1. cubic Rh (rhodium) [Fm-3m], atomic O_ads on the (111) face, unreconstructed (332) vicinal face with 12.3 Å terraces, close-packed B ledges (triangular microfacets) decorated with one oxygen atom per 8.0 Å, each in an fcc hollow and attached to 2 edge-row and 1 terrace Rh: r2SCAN+rVV10 on rescaled PBEsol geometries (remark: not checked against measurements; run without spin, though the metal is nearly magnetic) energy relative to its best terrace site -0.15 eV
2. cubic Cu (copper) [Fm-3m], atomic H_ads on the (111) face, hcp-bound H at the A step (2 Cu_edge, 1 Cu_terrace), unreconstructed (557) vicinal with 12.4 Å wide terraces, step coverage 1 H per 7.6 Å: RPBE on rescaled PBEsol geometries (remark: not checked against measurements) energy relative to its best terrace site -0.06 eV
3. cubic Mo (molybdenum) [Im-3m], atomic H_ads on the (110) face, step-site H bonded to 2 step-edge Mo plus 1 step-bottom Mo, non-reconstructed (5 4 -1) slab, steps ∥ [1-11], 11.5 Å terraces, 8.1 Å of step per adsorbate: PBEsol (remark: not checked against measurements) energy relative to its best terrace site 0.06 eV
4. cubic Pt (platinum) [Fm-3m], atomic H_ads on the (111) face, surface: vicinal (332) (unreconstructed), step: B (close-packed, triangular microfacet), terrace width: 12.8 Å, coverage: 1 H/8.3 Å of step, site: hcp at step, coordination: 1 Pt_edge + 2 Pt_terrace: r2SCAN+rVV10 on rescaled PBEsol geometries (remark: not checked against measurements) energy relative to its best terrace site 0.15 eV